Formula; Space group; Case; Method; Remark; Result
PtAgBi6; R-3; -; PET-MAD-S 1.6 (machine-learned potential); doubtful: it relaxed to a cell whose proportions differ from the given one's by over 8%; "Hill-averaged shear modulus GH 11.83 GPa; E_Hill 32.91 GPa; C11 74.93 GPa; C12 59.47 GPa; C13 40.94 GPa; C33 49.32 GPa"
InGaAl₃Sb₅ (010) surface; Cm; 4.4 Å thick; HSE03; -; calculated direct gap Eg,dir 1.768 eV
Pb3Sn2Se5; -; (010) film, about 9 Å thick ({100} on the underlying cubic axes), with Ge for the outermost Sn; LDA; -; electron affinity (EA) 4.17 eV
La₂FeAlO₆; C2/m; Si-for-Al substitution, 1 in every 4 substituted; PBEsol; not the ground state; "total spin magnetic moment of the cell 19 μB; maximum local spin moment 3.776 μB"
InGaS₂; C2/m; -; rev-vdW-DF2; -; bulk elastic modulus 30 GPa
Mg₇Sn (100) surface; I4/mmm; 8.9 Å thick; optB88-vdW; -; work function φ 3.24 eV
NpAsS (100) surface; P4/nmm; 7.6 Å thick; SOGGA; -; magnetization M 1.25 μB per atom
Ag7Cu; Fm-3m; neutral N interstitial, 32-atom cell, from the pure elements; r2SCAN; doubtful; formation energy 2.78 eV
Ba3MgO; Pm-3m; -; mBEEF; -; atomic volume 35.5 Å^3/atom
Cu₂HfS₃ (100) surface; P2₁/m; 18.1 Å thick; HSE12s+SOC; -; ionization potential 5.68 eV
Ba₂SH₂ (101̄1) surface; P3̄m1; 10.2 Å thick; TPSS; doubtful: it includes the strain energy of another functional's geometry; surface energy per unit area 0.66 J/m^2
IrPd₃Ni₄Si₈; Cm; neutral vacant Pd site (next to 2 Ni, 2 Pd and 6 Si), 32 atoms per supercell; r2SCAN; -; "average outward movement of the atoms coordinating the defect site -0.086 Å; maximum change in position of a host atom 0.229 Å"
Ti₃Nb₂; I4/mmm; neutral vacant Ti site (next to 5 Nb and 5 Ti), in the niobium-rich limit, using a cell of 25 atoms; r2SCAN+SOC; doubtful: it includes the strain energy of another functional's geometry; formation energy 1.58 eV
HfPt2Au; P4/mmm; (110) surface, 7.3 Å film; r2SCAN+SOC; -; surface energy per unit area 1.45 J/m^2
Mg4Pt2GaGe; P-6m2; (11-20) surface, 10.9 Å film; r2SCAN+rVV10; -; surface energy per unit area 1.34 J/m^2
Ti₂Ru₄Ni₂Al₃Si; I4mm; -; PBEsol; -; "DOS within ~0.4 eV of EF 0.374 states/eV per atom; E_mix (ref. TiRu₂NiAl₂ and TiRu₂NiSi₂, both P4mm) -20.42 meV per atom"
Cd₂HgSeTe₂; I4̄m2; -; r2SCAN; -; atomic volume 33.1 Å^3/atom
Nb3MoRu2; P4/mmm; (110) surface, 9.0 Å film; r2SCAN; -; calculated VBM–CBM gap 0.00 eV
CrTe₃Se₈; P3̄m1; -; r2SCAN+rVV10; doubtful: it includes the strain energy of another functional's geometry; formation energy -0.15 eV atom⁻¹
ScFe2CP; Cmcm; neutral Fe-on-P antisite, 30-atom cell, from the pure elements; PBEsol; -; formation energy 3.45 eV
Ni₂B; Pnma; neutral vacant Ni site (15-fold site), 24 atoms per supercell; r2SCAN; -; "average outward movement of the atoms coordinating the defect site 0.004 Å; maximum change in position of a host atom 0.177 Å"
V₂O₅; C2/m; N-for-O substitution (3-fold site), 1 in every 20 substituted; PBEsol; -; "total spin magnetic moment of the cell 1 μB; maximum local spin moment 0.595 μB"
double perovskite Ba₂YNbO₆ (110) surface; -; 8.9 Å thick; PBEsol; -; electron affinity (EA) 3.00 eV
Ca4Sb2S; I-42d; neutral Ca interstitial, 28-atom cell, from the pure elements; MS1; doubtful: it includes the strain energy of another functional's geometry; formation energy 3.73 eV